Calculated properties

Crystal	Space group	Method	Theoretical energy gap [eV]
TaTi₂O₂N₃	Cmcm, orthorhombic	r2SCANh	2.09